DD-PBE0 on HSE06 geometries predicts that indium substituting for hafnium in ferroelectric orthorhombic HfO₂ (charge -2, spin 1/2, about C1 symmetry, nucleus: In with 5 O at 2.15 to 2.41 Å, part of the defect and with the most spin) (remark: this charge is never the stable one; the electron may be partly the host's own) has a C_Q(¹¹⁵In) of -111 MHz and a spin-up minus spin-down electron count in the atom's Voronoi cell of 0.422 electrons. HSE06 gives the cadmium–indium complex (Cd_{Ga}–In_{Ga}) in wurtzite GaN in P6₃mc, No. 186 (charge 0, spin 1/2, about Cs symmetry, nucleus: In with 4 N at 2.10 to 2.11 Å, part of the defect, 5.15 Å from the atom with the most spin) a C_Q(¹¹⁵In) of 47.7 MHz, an asymmetry parameter η of 0.49, a spin-up minus spin-down electron count in the atom's Voronoi cell of 0.002 electrons, a s-orbital spin population in the atom's PAW sphere of -0.003 electrons, a p contribution to the site's PAW-sphere spin magnetisation of 0.002 electrons and a d-projected spin magnetization within the atom's PAW sphere of 0.004 electrons. DD-PBE0 on HSE06 geometries predicts that the tungsten–fluorine complex (W_{In}–Fᵢ) in ZnGaInO₄ in P2/m, No. 10 (Ga and Zn ordered in rows, charge +1, spin 1/2, on the In site with 6 O at a mean 2.19 Å, about Cs symmetry, nucleus: In with 6 O at 2.12 to 2.32 Å, 3.32 Å from the atom with the most spin, mean of 2 alike) (remark: sensitive to the k-mesh; the sign means little, as η is near 1) has a C_Q(¹¹⁵In) of 186 MHz. DD-PBE0 on HSE06 geometries predicts that N on O's site in bixbyite In2O3 in Ia-3 (charge +2, spin 1/2, about C1 symmetry, nucleus: In with 5 O at 2.14 to 2.19 Å and 1 N at 2.29 Å, 2.29 Å from the atom with the most spin) has a C_Q(¹¹⁵In) of 125 MHz and a spin-up minus spin-down electron count in the atom's Voronoi cell of -0.002 electrons.